Simulation summary

When huntite-type LaFe₃(BO₃)₄ is calculated with r2SCAN+U, the phonon mean free path at 50% cumulative lattice thermal conductivity at 600 K (BTE, r2SCAN+U) is 4.0 nm and the four-phonon scattering fraction for heat-carrying modes at 600 K from the Boltzmann transport equation with r2SCAN+U is 28.3 %.